Formula & System & Functional & Remark & ΔE_B(Ti 2p) relative to the same atom in the defect-free system [eV] & Initial-state Ti 2p binding energy shift relative to the same atom in the defect-free structure [eV] & Final-state term of ΔE_B(Ti 2p) relative to the same atom in the defect-free model [eV] \\
\hline
amorphous HfO2 between TiN(001) electrodes with 5.2 more O per nm² & Ti atom (bonded to 1 O at 1.80 Å and 5 N at 2.09 to 2.24 Å; bonded to the added O; in the electrode's outer plane) at interstitial O (1.8 Å into the amorphous HfO2 from the electrode's outer plane) in a stack & PBEsol ΔSCF on r²SCAN geometries & atoms' shifts narrowly missed their lab check; one small model of the interface; the stack has a lower, rebuilt form; includes a wider rearrangement of the stack; atoms move off their sites & 0.00 & -0.06 & 0.06 \\